- bare W(110), reaction Hf(NMe2)4 → C8H23HfN4* + H* (by C-H scission; Hf(NMe2)4 = tetrakis(dimethylamido)hafnium) at a full inhibitor layer of FC6H4NH2 (bound by FC6H4NH2 → C6H5NF* + ½ H2; 2.7 per nm²), less one molecule per cell,, 1.48 nm² cell: r²SCAN+rVV10 TS bond length of the reacting C–H pair 1.42 angstrom, TS bond length of the reacting H–W pair 1.82 angstrom, TS bond length of the reacting C–W pair 2.44 angstrom
- bare Ru(0001) slab, reaction Ru(EtCp)2 → C14H17Ru* + H* (by C-H scission; Ru(EtCp)2 = bis(ethylcyclopentadienyl)ruthenium) at a full inhibitor layer of chlorotrimethylsilane (bound by SiMe3Cl → SiC3H8Cl* + ½ H2; 2.5 per nm²), less one molecule per cell,, 1.57 nm² cell: r²SCAN+rVV10 (remark: the inhibitors move aside, over an unknown barrier) TS bond length of the reacting C–H pair 1.45 angstrom, TS bond length of the reacting H–Ru pair 1.65 angstrom, TS bond length of the reacting C–Ru pair 2.09 angstrom
- bare Cu(111) slab, reaction Ru(EtCp)2 → C14H17Ru* + H* (by C-H scission; Ru(EtCp)2 = bis(ethylcyclopentadienyl)ruthenium) at a full inhibitor layer of butyl(dimethylamino)dimethylsilane (bound by SiMe2(nBu)(NMe2) → SiC8H20N* + ½ H2; 1.3 per nm²), 1.48 nm² cell: r²SCAN+rVV10 (remark: an unconfirmed saddle) TS bond length of the reacting C–H pair 1.76 angstrom, TS bond length of the reacting H–Cu pair 1.58 angstrom, TS bond length of the reacting C–Cu pair 2.00 angstrom
- pristine TiN(100), reaction Ru(EtCp)(NC4H4) → C11H12NRu* + H* (by C-H scission, on the surface's metal atoms; Ru(EtCp)(NC4H4) = (ethylcyclopentadienyl)(pyrrolyl)ruthenium) at a full inhibitor layer of bis(dimethylamino)dimethylsilane (bound by SiMe2(NMe2)2 → SiC4H12N* + C2H6N*; 1.1 per nm²), 1.78 nm² cell: r²SCAN+rVV10 (remark: an unconfirmed saddle) TS bond length of the reacting C–H pair 1.75 angstrom, TS bond length of the reacting H–Ti pair 1.83 angstrom, TS bond length of the reacting C–Ti pair 2.15 angstrom
- bare Co(0001) slab, reaction Hf(NMe2)4 → C8H23HfN4* + H* (by C-H scission; Hf(NMe2)4 = tetrakis(dimethylamido)hafnium) at a full inhibitor layer of butanal (bound by butanal → C4H7O* + ½ H2; 6.1 per nm²), less one molecule per cell,, 1.47 nm² cell: r²SCAN+rVV10 (remark: an unconfirmed saddle; the inhibitors move aside, over an unknown barrier; the reference layer relaxed to a lower form) TS bond length of the reacting C–H pair 1.86 angstrom, TS bond length of the reacting H–Co pair 1.70 angstrom, TS bond length of the reacting C–Co pair 3.16 angstrom
- bare Rh(111) slab, reaction Hf(NMe2)4 → C8H23HfN4* + H* (by C-H scission; Hf(NMe2)4 = tetrakis(dimethylamido)hafnium) at a full inhibitor layer of aniline (bound by aniline → C6H6N* + ½ H2; 3.0 per nm²), less one molecule per cell,, 0.99 nm² cell: r²SCAN+rVV10 (remark: r2SCAN+rVV10's magnetism here may be an artefact) TS bond length of the reacting C–H pair 1.53 angstrom, TS bond length of the reacting H–Rh pair 1.67 angstrom, TS bond length of the reacting C–Rh pair 2.48 angstrom
- bare Ir(111) slab, reaction Ru(tmm)(CO)3 → C7H5O3Ru* + H* (by C-H scission; Ru(tmm)(CO)3 = tricarbonyl(trimethylenemethane)ruthenium) at a full inhibitor layer of (dimethylamino)trimethylsilane (bound by SiMe3(NMe2) → SiC5H14N* + ½ H2; 1.9 per nm²), less one molecule per cell,, 1.59 nm² cell: r²SCAN+rVV10 (remark: other bonds change too) TS bond length of the reacting C–H pair 1.45 angstrom, TS bond length of the reacting H–Ir pair 1.65 angstrom, TS bond length of the reacting C–Ir pair 2.19 angstrom
- pristine NiAl(110), reaction Ru(EtCp)2 → C14H17Ru* + H* (by C-H scission; Ru(EtCp)2 = bis(ethylcyclopentadienyl)ruthenium) at a full inhibitor layer of aniline (bound by aniline → C6H6N* + ½ H2; 4.3 per nm²), less one molecule per cell,, 0.92 nm² cell: r²SCAN+rVV10 TS bond length of the reacting C–H pair 1.68 angstrom, TS bond length of the reacting H–Al pair 1.81 angstrom, TS bond length of the reacting C–Al pair 2.27 angstrom
- bare Mo(110) slab, reaction InCp → C5H4In* + H* (by C-H scission; InCp = (cyclopentadienyl)indium) at a full inhibitor layer of (dimethylamino)trimethylsilane (bound by SiMe3(NMe2) → SiC5H14N* + ½ H2; 2.0 per nm²), 1.54 nm² cell: r²SCAN+rVV10 (remark: the inhibitors move aside, over an unknown barrier) TS bond length of the reacting C–H pair 1.45 angstrom, TS bond length of the reacting H–Mo pair 1.82 angstrom, TS bond length of the reacting C–Mo pair 2.19 angstrom